Computed values

According to DFT (PBEsol), germanium on the silicon site (Ge_Si) in Sc3SiTe2 in No. 12 (1/6 substitution) has a substitution energy of -0.3 eV.
According to r2SCAN meta-GGA, Mg2HfPt3 in P-3m1 has a density of states within about 0.4 eV of the Fermi level of 0.430 states/eV per atom.
At the PET-OMat-S (machine-learned potential) level, the (010) surface plane of Fe5Si in No. 65 (film thickness 17.7 Å) shows a surface energy of 2.8 J/m2.
At the MACE-MPA-0 (machine-learned potential) level, neutral scandium on the zinc site (Sc_Zn) in PdScZn4 in No. 216 (24-atom cell, chemical potentials of the pure elements) shows a defect formation energy of 1.1 eV.
According to DFT-LDA, TaW2 in No. 139 has a density of states within about 0.4 eV of the Fermi level of 0.420 states/eV per atom.
According to DFT (PBEsol), palladium on the niobium site (Pd_Nb) in L12 NbRu3 in No. 221 (1/8 substitution) (remark: doubtful) has a substitution energy of 1.8 eV.
In experiments on undoped HfS3 (ZrSe3 type, P21/m), the optical gap is 2.8 eV (optical absorption). At the rVV10 level, Ga substituting for S (site 2 of 3) in HfS3 in P21/m (1 in 24) shows a calculated widest gap near the Fermi level of 0.668 eV and a calculated gap between filled and empty levels of 0.000 eV.
According to PET-OMat-S (machine-learned potential), copper on the magnesium site (Cu_Mg) in La2MgO6Si in No. 148 (1/7 substitution) has a substitution energy of 5.2 eV.
According to r²SCAN+SOC, the (010) surface of Sc4BBr3Cl2 in C2/m (3.6 Å film) (remark: doubtful: it includes the strain energy of another functional's geometry) has a surface energy of 0.7 J/m2.
At the TM level, the (110) surface of RbAg3Te2 in C2/m (8.7 Å film) (remark: doubtful: it includes the strain energy of another functional's geometry) shows a surface energy of 0.4 J/m2.
According to HSE06 hybrid DFT, carbon on the nitrogen site (C_N) in AlGaNSb in No. 9 (1/8 substitution) has a calculated widest gap near the Fermi level of 0.923 eV and a calculated gap between filled and empty levels of 0.000 eV.
According to HSE06 hybrid DFT, the (10-10) surface of Y3Ag3Si2Ge in P-62m (12.1 Å film) has a work function of 2.7 eV.